Simulation summary

HSE06 hybrid DFT run on silicon (Si), Ge substitutional paired with the Cl interstitial (remark: shallow levels aren't counted) finished: most positive stable charge state = 1 e, lowest stable net charge = 0 e
HSE06 hybrid DFT run on zinc oxide (ZnO), Ga-on-Zn substitution paired with a vacant Zn site (remark: shallow levels aren't counted) finished: most positive stable charge state = 1 e, lowest stable net charge = -1 e
HSE06 hybrid DFT run on HZO (HfZrO4) (Pc, #7), Si-on-Hf substitution paired with a Sr-on-Hf substitution, long-range-ordered alloy (remark: the host may rearrange around Si_Hf–Sr_Hf(0); shallow levels aren't counted) finished: most positive stable charge state = 0 e
HSE06 hybrid DFT run on IGZO (InGaZnO4) (P2/m, #10), Zn on the Ga site paired with a vacant O site, long-range-ordered alloy (remark: shallow levels aren't counted) finished: most positive stable charge state = 1 e, lowest stable net charge = -1 e
HSE06 hybrid DFT run on m-zirconia, Nb-on-Zr substitution paired with a Sr-on-Zr substitution (remark: the host may rearrange around Nb_Zr–Sr_Zr(+2); a lower state of Nb_Zr–Sr_Zr(+2) may be missing; shallow levels aren't counted) finished: most positive stable charge state = 2 e
HSE06 hybrid DFT run on monoclinic HfO2 (P21/c), N on O's site next to Sr on Hf's site (remark: the host may rearrange around N_O–Sr_Hf(+4); N_O–Sr_Hf(+4) may not be converged; shallow levels aren't counted) finished: most positive stable charge state = 4 e
HSE06 hybrid DFT run on wurtzite GaN (P63mc), Mg on Ga's site next to Zn on Ga's site (remark: shallow levels aren't counted) finished: most positive stable charge state = 0 e, lowest stable net charge = -2 e
HSE06 hybrid DFT run on wurtzite AlN (P63mc), As on N's site (remark: As_N can rearrange into a lower defect; shallow levels aren't counted) finished: most positive stable charge state = 3 e, lowest stable net charge = 0 e
HSE06 hybrid DFT run on 4H-SiC (P63mc), C on Si's site next to interstitial F (remark: the host may rearrange around C_Si–F_i(+1); C_Si–F_i can rearrange into a lower defect; shallow levels aren't counted) finished: most positive stable charge state = 1 e
HSE06 hybrid DFT run on c-indium oxide, Si-on-In substitution paired with a vacant In site (remark: the host may rearrange around Si_In–v_In(+3); shallow levels aren't counted) finished: most positive stable charge state = 3 e
HSE06 hybrid DFT run on alpha-quartz silica, Mg-on-Si substitution paired with the Li interstitial (remark: the host may rearrange around Mg_Si–Li_i(+2); shallow levels aren't counted) finished: most positive stable charge state = 2 e
HSE06 hybrid DFT run on anatase titanium dioxide (I4_1/amd, #141), N-on-O substitution paired with an Y-on-Ti substitution (remark: N_O–Y_Ti(+6) may not be converged; the host may rearrange around N_O–Y_Ti(+6); shallow levels aren't counted) finished: most positive stable charge state = 6 e